Relaxed structures from a DFT study of Fe on Al's site in Al7BN8 (Cm)

They can include metastable forms and reference structures, such as a clean host or a free molecule. Learned potentials proposed many of the starting structures, and made any amorphous part.

A periodic cell (Al41B6FeN48, charge -1, atomic moments summing to 3.7 μB), relaxed in r2SCAN with forces of up to 0.23 eV/Å left:
96
Lattice="9.7657 0 0.0055 4.8829 -9.1373 0.0027 -0.0177 0 -10.5579" pbc="T T T"
Al 4.869 -3.042 -10.553
Al 4.877 -9.128 -10.548
Al 4.997 -6.086 -10.543
N 12.878 -6.082 -10.54
N 8.016 -3.031 -10.538
Al 9.89 -3.046 -10.531
Al 5.022 -0.003 -10.537
Al 7.377 -4.549 -9.669
N 5.369 -7.621 -9.622
Fe 7.392 -7.571 -9.586
N 10.378 -7.588 -9.628
Al 12.268 -7.579 -9.639
Al 2.477 -4.604 -9.65
N 10.36 -4.6 -9.633
N 5.489 -4.54 -9.639
N 5.506 -1.555 -9.631
Al 7.379 -1.553 -9.645
Al 2.501 -1.471 -9.645
N 10.379 -1.496 -9.632
Al 4.951 -4.591 -7.864
Al 9.829 -4.565 -7.856
Al 4.952 -1.523 -7.859
Al 9.844 -1.534 -7.853
Al 9.819 -7.651 -7.847
Al 4.942 -7.611 -7.847
N 12.785 -7.494 -7.777
N 3.028 -4.709 -7.801
N 7.914 -4.45 -7.804
N 7.925 -1.656 -7.801
N 3.041 -1.423 -7.794
N 7.938 -7.813 -7.634
B 7.349 -9.135 -6.961
N 5.539 -6.096 -6.991
Al 7.385 -6.122 -6.985
N 10.576 -6.099 -7.013
B 12.211 -6.106 -6.998
Al 2.498 -3.057 -6.987
N 5.704 -3.056 -7.017
B 7.34 -3.061 -7.008
N 10.422 -3.053 -6.992
N 0.818 -0.01 -7.002
N 5.549 -0.023 -6.983
Al 7.384 -0.011 -6.977
N 12.745 -6.1 -5.393
N 7.864 -3.046 -5.411
N 2.98 -0.03 -5.351
Al 4.881 -6.098 -5.278
Al 9.887 -6.099 -5.257
N 3.133 -3.056 -5.258
Al 9.762 -3.052 -5.276
Al 5.009 -3.05 -5.262
Al 0.132 -0.008 -5.253
Al 4.876 -0.011 -5.271
N 8.014 -6.088 -5.246
N 8.02 -0.008 -5.248
Al 12.262 -7.653 -4.362
N 5.496 -7.594 -4.357
Al 7.381 -7.589 -4.364
N 10.383 -7.645 -4.358
N 5.491 -4.595 -4.363
Al 7.373 -4.593 -4.383
Al 2.497 -4.546 -4.371
N 10.385 -4.55 -4.36
Al 2.491 -1.573 -4.353
N 5.501 -1.509 -4.352
Al 7.381 -1.5 -4.364
N 10.375 -1.559 -4.348
Al 4.965 -7.622 -2.575
Al 9.838 -7.605 -2.579
N 7.924 -4.658 -2.566
Al 4.958 -4.554 -2.582
Al 9.836 -4.578 -2.582
Al 4.955 -1.533 -2.572
Al 9.847 -1.51 -2.567
N 12.813 -7.742 -2.521
N 7.926 -7.489 -2.537
N 3.043 -4.447 -2.53
N 3.039 -1.663 -2.522
N 7.931 -1.394 -2.522
N 5.703 -6.081 -1.751
N 5.553 -9.134 -1.712
Al 7.399 -9.126 -1.689
N 10.606 -9.136 -1.743
B 7.349 -6.063 -1.733
N 10.433 -6.092 -1.727
Al 12.27 -6.093 -1.704
B 2.462 -3.042 -1.716
N 5.548 -3.044 -1.713
Al 7.391 -3.042 -1.705
N 10.595 -3.047 -1.732
B 7.346 -0.002 -1.723
N 7.882 -5.989 -0.251
N 2.985 -3.055 -0.12
N 7.87 -0.003 -0.126
Al 9.748 -6.1 -0.009
N 3.206 -0.054 -0.015

A periodic cell (Al41B6FeN48, charge +1, atomic moments summing to 3.7 μB), relaxed in r2SCAN with forces of up to 0.14 eV/Å left:
96
Lattice="9.7657 0 0.0055 4.8829 -9.1373 0.0027 -0.0177 0 -10.5579" pbc="T T T"
N 8.044 -9.133 -10.532
N 12.9 -6.093 -10.531
N 8.017 -3.051 -10.539
Al 9.895 -3.043 -10.535
Al 5.049 -0.002 -10.542
N 5.509 -7.597 -9.612
Fe 7.41 -7.597 -9.617
N 10.369 -7.585 -9.632
Al 12.257 -7.577 -9.635
Al 2.486 -4.601 -9.645
N 10.363 -4.599 -9.638
N 5.484 -4.533 -9.634
Al 7.352 -4.511 -9.633
Al 7.378 -1.559 -9.641
Al 2.485 -1.492 -9.619
N 5.494 -1.546 -9.633
N 10.374 -1.488 -9.624
Al 9.866 -7.641 -7.852
Al 4.942 -4.582 -7.853
Al 9.833 -4.566 -7.855
Al 4.953 -1.522 -7.853
N 7.895 -7.803 -7.768
Al 4.95 -7.612 -7.815
N 12.806 -7.506 -7.799
N 3.026 -4.708 -7.799
N 7.917 -4.465 -7.81
N 7.911 -1.665 -7.796
Al 9.825 -1.548 -7.845
N 3.032 -1.411 -7.786
N 5.532 -6.092 -6.987
Al 7.36 -6.077 -6.972
N 10.58 -6.1 -7.015
B 12.219 -6.09 -6.99
Al 2.492 -3.062 -6.973
N 5.701 -3.051 -7.014
N 10.419 -3.057 -6.99
B 7.327 -3.043 -6.991
B 2.438 -0.06 -6.969
N 0.816 -0.019 -7.007
N 5.539 -0.01 -6.991
Al 7.383 -0.015 -6.977
N 12.739 -6.097 -5.4
N 7.86 -3.053 -5.404
N 2.978 -0.018 -5.398
Al 4.871 -6.095 -5.269
N 8.021 -6.106 -5.266
Al 9.899 -6.098 -5.255
N 3.135 -3.052 -5.251
Al 5.011 -3.051 -5.255
Al 9.76 -3.051 -5.272
Al 4.881 -0.011 -5.272
N 8.016 -0.009 -5.253
Al 0.122 -0.011 -5.249
Al 12.258 -7.654 -4.368
N 5.495 -7.596 -4.36
Al 7.374 -7.594 -4.378
N 10.379 -7.647 -4.359
N 5.498 -4.599 -4.36
Al 7.377 -4.605 -4.378
Al 2.492 -4.541 -4.367
N 10.378 -4.55 -4.357
Al 2.493 -1.567 -4.359
N 5.498 -1.505 -4.354
Al 7.378 -1.498 -4.363
N 10.379 -1.555 -4.347
Al 4.953 -7.625 -2.585
Al 9.846 -7.603 -2.586
Al 9.845 -4.577 -2.581
Al 4.955 -4.549 -2.587
Al 4.963 -1.534 -2.578
Al 9.845 -1.51 -2.57
N 12.805 -7.744 -2.52
N 7.923 -7.481 -2.535
N 7.923 -4.699 -2.532
N 3.041 -4.441 -2.52
N 3.043 -1.643 -2.509
N 7.929 -1.393 -2.516
N 5.709 -6.088 -1.753
B 7.332 -6.09 -1.781
N 5.553 -9.127 -1.707
Al 7.389 -9.119 -1.716
N 10.602 -9.133 -1.739
B 12.235 -9.134 -1.732
N 10.433 -6.092 -1.72
Al 12.276 -6.092 -1.704
B 2.456 -3.042 -1.717
N 5.548 -3.045 -1.714
Al 7.387 -3.046 -1.707
N 10.595 -3.043 -1.732
N 7.852 -6.093 -0.183
N 12.764 -9.129 -0.104
N 2.985 -3.037 -0.114
Al 5.024 -6.057 0
Al 9.797 -6.096 -0.009
Al 4.885 -3.036 -0.001
Al 0.016 -0.006 -0.002

A periodic cell (Al41B6FeN48, charge -3, atomic moments summing to 2.2 μB), relaxed in r2SCAN with forces of up to 0.34 eV/Å left:
96
Lattice="9.7657 0 0.0055 4.8829 -9.1373 0.0027 -0.0177 0 -10.5579" pbc="T T T"
Al 4.896 -9.136 -10.549
Al 5.058 -6.118 -10.531
Al 9.682 -6.132 -10.497
N 12.907 -6.076 -10.544
Al 4.873 -3.052 -10.547
N 8.001 -3.079 -10.513
Al 9.873 -3.068 -10.521
N 3.163 -0.01 -10.55
Al 4.999 0 -10.528
N 5.35 -7.657 -9.64
N 10.466 -7.632 -9.643
Al 12.339 -7.593 -9.641
Al 7.388 -4.682 -9.596
Al 2.489 -4.608 -9.649
N 10.385 -4.599 -9.635
N 5.477 -4.54 -9.638
N 5.5 -1.559 -9.632
Al 7.376 -1.578 -9.645
N 10.376 -1.516 -9.634
Al 2.497 -1.439 -9.642
Fe 7.633 -7.285 -9.43
Al 5.008 -7.612 -7.874
Al 9.765 -7.606 -7.896
Al 4.964 -4.586 -7.863
Al 9.78 -4.597 -7.876
Al 4.942 -1.504 -7.859
Al 9.834 -1.544 -7.856
N 12.816 -7.478 -7.761
N 3.038 -4.712 -7.795
N 7.92 -1.602 -7.801
N 3.036 -1.462 -7.793
N 7.892 -4.297 -7.732
N 7.938 -7.913 -7.544
Al 7.405 -6.119 -7.161
N 10.427 -9.133 -6.993
Al 12.26 -9.112 -6.977
N 5.541 -6.086 -6.989
N 10.597 -6.098 -7.009
B 12.221 -6.111 -7.008
Al 2.486 -3.078 -6.989
N 10.41 -3.072 -6.994
N 5.682 -3.026 -7.007
B 7.341 -3.017 -7
N 0.805 -0.036 -6.991
B 2.453 -0.03 -6.945
N 12.754 -6.099 -5.375
N 7.857 -3.01 -5.387
Al 4.888 -6.098 -5.291
N 8.002 -6.082 -5.318
Al 9.87 -6.101 -5.279
Al 9.751 -3.059 -5.279
Al 4.993 -3.04 -5.263
N 2.976 -0.061 -5.321
Al 0.118 -0.015 -5.255
Al 4.867 -0.002 -5.287
N 3.116 -3.063 -5.248
N 8.007 -0.001 -5.237
N 5.491 -7.599 -4.367
Al 7.38 -7.583 -4.414
N 10.376 -7.639 -4.358
Al 12.254 -7.644 -4.356
Al 2.489 -4.557 -4.364
N 5.484 -4.588 -4.372
Al 7.369 -4.592 -4.435
N 10.378 -4.558 -4.357
Al 2.481 -1.582 -4.332
N 10.364 -1.567 -4.342
N 5.488 -1.501 -4.347
Al 7.368 -1.492 -4.349
Al 4.961 -7.628 -2.581
Al 9.83 -7.603 -2.574
N 7.923 -7.499 -2.586
Al 4.95 -4.561 -2.588
N 7.918 -4.643 -2.624
Al 9.825 -4.599 -2.572
Al 4.945 -1.535 -2.564
Al 9.838 -1.522 -2.561
N 12.809 -7.749 -2.521
N 3.036 -4.452 -2.528
N 3.03 -1.666 -2.507
N 7.922 -1.409 -2.512
N 5.69 -6.086 -1.779
B 7.343 -6.053 -1.781
Al 7.397 -9.097 -1.665
N 10.431 -6.103 -1.702
Al 12.266 -6.101 -1.686
N 5.543 -3.052 -1.717
Al 7.39 -3.074 -1.685
N 10.584 -3.057 -1.728
B 2.459 -3.038 -1.699
N 0.669 -0.006 -1.73
N 5.715 -0.007 -1.744
B 7.345 -0.022 -1.705
N 7.889 -5.94 -0.383
N 2.989 -3.046 -0.122
N 7.886 -0.038 -0.143

A periodic cell (Al41B6FeN48, charge -3, atomic moments summing to 3.6 μB), relaxed in r2SCAN with forces of up to 0.39 eV/Å left:
96
Lattice="9.7657 0 0.0055 4.8829 -9.1373 0.0027 -0.0177 0 -10.5579" pbc="T T T"
Al 0.003 -0.001 -10.553
Al 5.029 -6.105 -10.53
Al 9.702 -6.104 -10.486
N 12.897 -6.083 -10.536
Al 4.879 -3.052 -10.544
N 8.005 -3.077 -10.517
Al 9.878 -3.061 -10.518
Al 4.998 -0.001 -10.525
N 5.358 -7.65 -9.637
N 10.432 -7.619 -9.638
Al 12.308 -7.591 -9.629
Al 7.406 -4.674 -9.593
Al 2.499 -4.605 -9.635
N 10.404 -4.58 -9.637
N 5.49 -4.544 -9.643
N 5.495 -1.556 -9.627
Al 7.371 -1.576 -9.637
Al 2.491 -1.464 -9.646
N 10.37 -1.508 -9.632
Fe 7.488 -7.403 -9.5
Al 4.998 -7.611 -7.857
Al 9.736 -7.535 -7.883
Al 9.732 -4.663 -7.883
Al 4.994 -4.578 -7.857
Al 9.821 -1.561 -7.851
Al 4.929 -1.484 -7.853
N 12.828 -7.476 -7.761
N 3.07 -4.713 -7.792
N 7.908 -1.579 -7.798
N 3.022 -1.474 -7.794
N 7.847 -4.246 -7.73
N 7.893 -7.946 -7.601
Al 7.465 -6.111 -7.184
N 10.406 -9.099 -6.999
Al 12.245 -9.096 -6.976
N 5.576 -6.09 -6.995
N 10.67 -6.095 -6.973
B 12.253 -6.107 -6.992
Al 2.476 -3.098 -6.993
N 10.396 -3.1 -7.007
N 5.669 -3.001 -6.999
B 7.318 -2.988 -6.996
N 0.795 -0.05 -6.989
B 2.44 -0.063 -6.955
N 12.789 -6.097 -5.357
N 7.856 -3.002 -5.382
Al 9.754 -9.132 -5.283
Al 4.915 -6.095 -5.295
N 8.024 -6.085 -5.319
Al 9.895 -6.096 -5.273
N 3.114 -3.064 -5.251
Al 9.752 -3.061 -5.288
Al 4.99 -3.034 -5.26
N 2.976 -0.064 -5.334
Al 0.113 -0.015 -5.254
N 12.885 -9.133 -5.234
N 5.504 -7.6 -4.367
Al 7.39 -7.585 -4.422
Al 12.264 -7.638 -4.353
Al 2.498 -4.557 -4.362
N 5.497 -4.583 -4.372
Al 7.38 -4.591 -4.438
N 10.386 -4.552 -4.35
N 10.384 -7.638 -4.347
Al 2.479 -1.585 -4.341
N 10.363 -1.566 -4.344
N 5.486 -1.495 -4.344
Al 7.367 -1.487 -4.349
Al 4.965 -7.625 -2.584
Al 9.834 -7.6 -2.568
N 7.925 -7.505 -2.587
N 7.923 -4.651 -2.615
Al 4.959 -4.559 -2.59
Al 9.832 -4.592 -2.572
Al 4.947 -1.533 -2.563
Al 9.838 -1.52 -2.564
N 12.813 -7.741 -2.515
N 3.043 -4.452 -2.524
N 3.032 -1.673 -2.517
N 7.923 -1.404 -2.51
N 5.695 -6.086 -1.772
B 7.352 -6.065 -1.784
Al 7.397 -9.119 -1.685
N 10.428 -6.096 -1.697
Al 12.265 -6.096 -1.683
Al 7.392 -3.07 -1.689
N 10.587 -3.051 -1.727
B 2.464 -3.044 -1.701
N 5.547 -3.05 -1.716
N 0.668 -0.003 -1.728
N 5.717 -0.004 -1.739
B 7.346 -0.018 -1.7
N 7.893 -5.981 -0.364
N 2.997 -3.053 -0.125
N 7.878 -0.029 -0.137
N 3.18 -0.051 -0.017

A periodic cell (Al41B6FeN48, charge -2, atomic moments summing to 3.1 μB), relaxed in r2SCAN with forces of up to 0.32 eV/Å left:
96
Lattice="9.7657 0 0.0055 4.8829 -9.1373 0.0027 -0.0177 0 -10.5579" pbc="T T T"
Al 4.894 -9.131 -10.548
Al 5.018 -6.107 -10.532
Al 9.732 -6.108 -10.544
N 12.886 -6.082 -10.542
Al 4.872 -3.05 -10.549
N 8.002 -3.068 -10.52
Al 9.874 -3.057 -10.525
Al 4.991 -0.005 -10.533
N 5.372 -7.642 -9.631
N 10.413 -7.61 -9.637
Al 12.298 -7.593 -9.644
Al 2.483 -4.606 -9.648
Al 7.384 -4.636 -9.618
N 10.37 -4.599 -9.63
N 5.48 -4.545 -9.638
N 5.499 -1.556 -9.631
Al 7.375 -1.57 -9.645
Al 2.494 -1.456 -9.647
N 10.373 -1.509 -9.633
Fe 7.529 -7.359 -9.472
Al 4.967 -7.607 -7.866
Al 9.811 -7.634 -7.863
Al 4.956 -4.587 -7.862
Al 9.809 -4.565 -7.859
Al 4.948 -1.516 -7.859
Al 9.839 -1.534 -7.855
N 12.793 -7.485 -7.771
N 3.031 -4.709 -7.798
N 7.909 -4.349 -7.751
N 7.923 -1.623 -7.8
N 3.038 -1.441 -7.794
N 7.954 -7.868 -7.589
Al 7.393 -6.113 -7.094
Al 12.265 -9.132 -6.974
N 5.535 -6.091 -6.99
N 10.581 -6.094 -7.013
B 12.214 -6.106 -7.004
Al 2.495 -3.065 -6.987
N 10.42 -3.053 -6.988
N 5.694 -3.04 -7.011
B 7.346 -3.038 -7.001
N 0.813 -0.018 -6.997
B 2.464 -0.023 -6.96
N 5.548 -0.012 -6.985
N 12.748 -6.099 -5.387
N 7.86 -3.024 -5.392
Al 4.884 -6.097 -5.286
N 8.004 -6.084 -5.293
Al 9.873 -6.099 -5.269
N 3.126 -3.059 -5.253
Al 9.755 -3.052 -5.275
Al 5.003 -3.044 -5.262
Al 0.126 -0.01 -5.253
N 2.978 -0.048 -5.344
Al 4.871 -0.008 -5.275
N 8.014 -0.005 -5.242
N 5.494 -7.594 -4.362
Al 7.38 -7.586 -4.397
N 10.379 -7.641 -4.36
Al 12.258 -7.648 -4.362
Al 2.493 -4.551 -4.369
N 5.487 -4.592 -4.367
Al 7.37 -4.594 -4.412
N 10.381 -4.553 -4.362
Al 7.374 -1.495 -4.352
Al 2.486 -1.578 -4.343
N 10.37 -1.561 -4.343
N 5.493 -1.504 -4.346
Al 4.963 -7.627 -2.579
Al 9.833 -7.607 -2.579
N 7.924 -7.499 -2.57
N 7.922 -4.658 -2.596
Al 4.956 -4.56 -2.584
Al 9.832 -4.587 -2.582
Al 4.947 -1.536 -2.566
Al 9.839 -1.516 -2.563
N 12.81 -7.744 -2.524
N 3.041 -4.453 -2.531
N 3.031 -1.669 -2.516
N 7.923 -1.405 -2.513
N 5.699 -6.087 -1.761
B 7.351 -6.069 -1.763
Al 7.396 -9.117 -1.676
N 10.435 -6.097 -1.723
Al 12.271 -6.098 -1.699
N 5.544 -3.05 -1.715
Al 7.388 -3.064 -1.692
N 10.587 -3.053 -1.73
B 2.46 -3.043 -1.707
N 0.668 -0.002 -1.726
N 5.717 -0.003 -1.743
B 7.345 -0.015 -1.709
N 7.908 -5.973 -0.329
N 2.987 -3.055 -0.121
N 7.88 -0.023 -0.134
N 3.177 -0.039 -0.006

A periodic cell (Al41B6FeN48, charge -2, atomic moments summing to 4.2 μB), relaxed in r2SCAN with forces of up to 0.34 eV/Å left:
96
Lattice="9.7657 0 0.0055 4.8829 -9.1373 0.0027 -0.0177 0 -10.5579" pbc="T T T"
Al 4.875 -9.134 -10.551
Al 5.009 -6.085 -10.545
Al 9.702 -6.101 -10.499
N 12.892 -6.081 -10.534
Al 4.881 -3.049 -10.548
N 8.018 -3.044 -10.534
Al 9.893 -3.046 -10.526
Al 5.026 -0.004 -10.531
N 5.367 -7.629 -9.629
Fe 7.371 -7.575 -9.585
N 10.408 -7.607 -9.635
Al 12.282 -7.58 -9.627
Al 2.49 -4.603 -9.636
Al 7.407 -4.587 -9.636
N 10.391 -4.577 -9.64
N 5.504 -4.544 -9.641
N 5.502 -1.558 -9.627
Al 7.376 -1.56 -9.637
Al 2.499 -1.478 -9.642
N 10.378 -1.494 -9.631
Al 9.746 -7.558 -7.876
Al 4.984 -4.579 -7.859
Al 9.759 -4.648 -7.878
Al 4.934 -1.492 -7.854
Al 4.973 -7.616 -7.84
N 12.818 -7.482 -7.768
N 3.063 -4.712 -7.795
N 7.856 -4.31 -7.759
N 7.91 -1.605 -7.798
Al 9.824 -1.56 -7.849
N 3.024 -1.458 -7.792
N 7.878 -7.912 -7.638
Al 7.461 -6.119 -7.094
N 10.406 -9.108 -6.998
Al 12.245 -9.11 -6.976
N 5.581 -6.093 -7.004
N 10.652 -6.097 -6.975
B 12.244 -6.106 -6.988
Al 2.481 -3.089 -6.99
N 10.401 -3.096 -7.006
N 5.678 -3.015 -7.006
B 7.319 -3.015 -7.003
B 2.441 -0.051 -6.96
N 0.796 -0.044 -6.992
N 12.785 -6.098 -5.371
N 7.859 -3.019 -5.395
Al 9.757 -9.135 -5.279
Al 4.913 -6.095 -5.293
N 8.029 -6.088 -5.287
Al 9.903 -6.098 -5.259
N 3.121 -3.062 -5.253
Al 9.758 -3.061 -5.285
Al 4.997 -3.039 -5.262
Al 0.117 -0.014 -5.253
N 2.977 -0.049 -5.344
N 12.889 -9.136 -5.24
N 5.504 -7.599 -4.364
Al 7.389 -7.589 -4.397
Al 12.267 -7.641 -4.356
Al 2.501 -4.554 -4.365
N 5.5 -4.587 -4.37
Al 7.382 -4.591 -4.413
Al 7.373 -1.491 -4.358
N 10.387 -7.641 -4.345
N 10.388 -4.551 -4.348
Al 2.485 -1.58 -4.349
N 10.368 -1.564 -4.346
N 5.492 -1.499 -4.35
Al 4.965 -7.622 -2.584
Al 9.837 -7.599 -2.567
N 7.925 -7.495 -2.56
N 7.925 -4.658 -2.587
Al 4.959 -4.555 -2.59
Al 9.836 -4.586 -2.57
Al 4.954 -1.532 -2.57
Al 9.845 -1.514 -2.567
N 12.813 -7.738 -2.515
N 3.044 -4.45 -2.524
N 3.038 -1.668 -2.519
N 7.929 -1.395 -2.516
N 5.696 -6.083 -1.766
B 7.347 -6.064 -1.756
N 5.555 -9.134 -1.717
Al 7.402 -9.125 -1.696
N 10.422 -6.092 -1.694
Al 12.261 -6.092 -1.687
Al 7.395 -3.053 -1.702
B 2.467 -3.044 -1.708
N 5.55 -3.047 -1.717
N 10.595 -3.045 -1.73
N 5.723 -0.002 -1.742
B 7.348 -0.008 -1.711
N 7.862 -6.002 -0.294
N 2.998 -3.055 -0.123
N 7.874 -0.011 -0.129
N 3.206 -0.057 -0.018

A periodic cell (Al41B6FeN48, atomic moments summing to 4.5 μB), relaxed in r2SCAN with forces of up to 0.14 eV/Å left:
96
Lattice="9.7657 0 0.0055 4.8829 -9.1373 0.0027 -0.0177 0 -10.5579" pbc="T T T"
Al 4.997 -6.083 -10.547
N 12.886 -6.091 -10.534
N 8.015 -3.038 -10.537
Al 9.891 -3.048 -10.533
Al 5.024 -0.005 -10.539
N 5.426 -7.64 -9.635
Fe 7.386 -7.629 -9.629
N 10.367 -7.589 -9.63
Al 12.257 -7.583 -9.641
Al 2.484 -4.605 -9.646
N 10.369 -4.598 -9.633
N 5.488 -4.544 -9.636
Al 7.368 -4.524 -9.649
N 5.494 -1.552 -9.632
Al 7.372 -1.557 -9.643
Al 2.486 -1.5 -9.637
N 10.373 -1.498 -9.631
Al 4.951 -4.584 -7.857
Al 9.835 -4.562 -7.855
Al 4.951 -1.517 -7.856
Al 9.835 -1.538 -7.852
Al 4.943 -7.611 -7.843
Al 9.845 -7.637 -7.843
N 12.793 -7.495 -7.792
N 3.033 -4.703 -7.801
N 7.919 -4.457 -7.805
N 7.917 -1.656 -7.797
N 3.035 -1.406 -7.795
N 7.933 -7.771 -7.709
N 5.539 -6.096 -6.993
Al 7.378 -6.093 -6.967
N 10.583 -6.094 -7.01
B 12.216 -6.093 -6.993
Al 2.497 -3.053 -6.982
N 10.422 -3.051 -6.992
N 5.704 -3.049 -7.015
B 7.333 -3.047 -6.997
N 0.821 -0.005 -7.011
B 2.458 -0.005 -6.978
N 5.545 -0.012 -6.987
Al 7.383 -0.008 -6.976
N 12.745 -6.097 -5.396
N 7.862 -3.048 -5.405
N 2.981 -0.013 -5.379
Al 4.878 -6.095 -5.276
Al 9.895 -6.094 -5.253
N 3.136 -3.051 -5.258
Al 9.761 -3.05 -5.276
Al 5.012 -3.05 -5.256
Al 0.131 -0.004 -5.255
Al 4.879 -0.006 -5.271
N 8.021 -0.004 -5.251
N 8.019 -6.091 -5.245
Al 12.262 -7.65 -4.364
N 5.498 -7.591 -4.356
Al 7.379 -7.586 -4.363
N 10.381 -7.643 -4.355
N 5.497 -4.597 -4.359
Al 7.377 -4.598 -4.371
Al 2.498 -4.542 -4.37
N 10.384 -4.545 -4.357
Al 2.494 -1.566 -4.363
N 10.379 -1.554 -4.354
N 5.501 -1.504 -4.355
Al 7.381 -1.495 -4.365
Al 4.959 -7.625 -2.578
Al 9.841 -7.605 -2.579
Al 4.959 -4.556 -2.581
Al 9.842 -4.578 -2.58
Al 4.958 -1.537 -2.577
Al 9.844 -1.514 -2.576
N 12.807 -7.744 -2.519
N 7.925 -7.488 -2.523
N 7.926 -4.681 -2.537
N 3.044 -4.447 -2.526
N 3.041 -1.659 -2.524
N 7.928 -1.396 -2.521
N 5.711 -6.088 -1.742
B 7.347 -6.077 -1.732
N 10.434 -6.092 -1.721
Al 12.273 -6.093 -1.704
B 2.46 -3.047 -1.72
N 5.549 -3.046 -1.714
Al 7.389 -3.043 -1.703
N 10.595 -3.046 -1.733
N 0.665 -0.001 -1.718
Al 2.504 0 -1.717
N 5.715 0 -1.743
B 7.344 -0.003 -1.726
N 7.883 -6.034 -0.181
N 2.988 -3.054 -0.119
N 7.865 -0.004 -0.119
Al 9.779 -6.091 -0.006
Al 4.886 -3.045 0.001
N 3.17 -0.048 -0.006
Al 9.763 -0.011 -0.001

A periodic cell (Al41B6FeN48, charge +2, atomic moments summing to 0.9 μB), relaxed in r2SCAN with forces of up to 0.13 eV/Å left:
96
Lattice="9.7657 0 0.0055 4.8829 -9.1373 0.0027 -0.0177 0 -10.5579" pbc="T T T"
N 7.99 -9.064 -10.489
Al 9.937 -9.112 -10.525
Al 9.819 -6.096 -10.508
N 12.967 -6.096 -10.542
N 8.012 -3.057 -10.539
Al 9.894 -3.054 -10.526
N 7.92 -6.095 -10.41
Al 7.364 -1.55 -9.651
N 5.592 -7.635 -9.639
Fe 7.437 -7.564 -9.602
N 10.466 -7.591 -9.649
Al 12.321 -7.589 -9.649
Al 2.523 -4.609 -9.641
N 10.404 -4.587 -9.618
N 5.5 -4.529 -9.638
Al 7.366 -4.478 -9.563
Al 2.466 -1.489 -9.599
N 5.463 -1.536 -9.632
N 10.368 -1.495 -9.618
N 8.037 -7.444 -7.985
Al 9.937 -7.578 -7.89
Al 4.95 -4.582 -7.858
Al 9.789 -1.58 -7.856
Al 5.013 -7.635 -7.821
N 12.863 -7.526 -7.808
N 3.049 -4.719 -7.79
Al 9.843 -4.555 -7.847
N 7.923 -4.355 -7.762
N 7.892 -1.643 -7.801
Al 4.955 -1.509 -7.842
N 3.005 -1.429 -7.735
N 10.403 -9.114 -7.005
N 5.553 -6.096 -6.999
N 10.626 -6.076 -7.009
B 12.243 -6.07 -6.976
Al 7.377 -5.981 -7.003
N 10.421 -3.055 -6.974
N 5.689 -3.041 -7.012
B 7.332 -3.02 -6.988
N 0.84 -0.082 -6.978
Al 7.374 0 -6.987
Al 2.487 -3.121 -6.949
B 2.32 -0.405 -6.79
N 12.742 -6.102 -5.394
N 7.856 -3.032 -5.393
N 2.955 -0.08 -5.419
Al 4.869 -6.099 -5.287
N 8.018 -6.11 -5.296
Al 9.897 -6.101 -5.267
Al 4.999 -3.05 -5.257
Al 9.753 -3.056 -5.26
Al 4.879 -0.019 -5.289
N 7.99 -0.012 -5.255
N 3.123 -3.068 -5.23
Al 0.08 -0.031 -5.226
Al 7.349 -7.612 -4.457
N 10.35 -7.652 -4.364
Al 12.235 -7.656 -4.375
N 5.482 -7.61 -4.382
Al 2.478 -4.558 -4.354
N 5.492 -4.602 -4.373
Al 7.367 -4.595 -4.429
N 5.474 -1.504 -4.351
Al 7.354 -1.498 -4.358
N 10.364 -4.561 -4.347
Al 2.478 -1.611 -4.305
N 10.37 -1.564 -4.329
Al 4.919 -7.649 -2.612
Al 9.841 -7.593 -2.587
N 7.891 -7.455 -2.587
N 7.894 -4.743 -2.563
Al 9.842 -4.594 -2.573
Al 4.926 -4.532 -2.608
Al 4.956 -1.531 -2.569
Al 9.822 -1.522 -2.56
N 12.783 -7.749 -2.527
N 3.023 -4.44 -2.509
N 3.036 -1.627 -2.477
N 7.907 -1.407 -2.514
B 7.235 -6.098 -2.138
N 5.731 -6.096 -1.821
N 5.539 -9.129 -1.719
Al 7.365 -9.097 -1.714
N 10.575 -9.13 -1.734
N 10.416 -6.096 -1.692
Al 12.27 -6.099 -1.69
N 5.535 -3.053 -1.715
Al 7.369 -3.064 -1.701
N 10.579 -3.05 -1.725
B 2.442 -3.044 -1.697
B 7.344 -0.004 -1.729
N 2.981 -3.021 -0.102
N 7.896 -0.006 -0.126
Al 5.101 -6.061 -0.021
Al 4.878 -3.036 0
Al 0.018 -0.025 -0.013
